| crystal | symmetry | case | functional | remark | result |
|---|---|---|---|---|---|
| α-NaFeO2-type SrHfN2 | R-3m | interstitial Hf | HSE | further charges may be stable | (+/0) level relative to the valence band maximum 1.19 eV; (+/0) level's depth below the conduction band minimum 0.00 eV |
| Bi$_2$TeO$_6$ | P2$_1$/c | Gd dopant on a Bi site | r2SCAN with HSE06 band edges | - | number of unpaired spins in the +1 charge state (4f electrons not counted) 1; number of unpaired spins in the 0 charge state (4f electrons not counted) 0.00; number of unpaired spins in the -2 charge state (4f electrons not counted) 0.00 |
| RbTlInCl$_3$ | C2/m | - | r2SCAN+rVV10 | - | ΔE$_{hull}$ 78 meV per atom; cohesive energy (E$_{coh}$) 3.09 eV/atom; crystal density 4.46 g/cm^3; formation energy with SOC -1.430 eV/atom |
| Ag3VSe3S | R3m | interstitial H | r2SCAN+rVV10 with HSE06 band edges | further charges may be stable | unpaired electron number in the q = 0 state 1 |